DFT results

When Rb3ZnF6 (space group P-1) (on the lattice of K3ZnF6) is calculated with PET-MAD-S 1.6 (machine-learned potential) (remark: without LO-TO splitting), the highest Γ-point phonon frequency is 545 cm^-1.

We ran r²SCAN on Ag$_{2}$GeTe$_{2}$Se (space group Cmc2$_{1}$) and found that its frequency of the lowest Γ-point optical mode (negative values denote imaginary frequencies) is 21.33 cm^-1.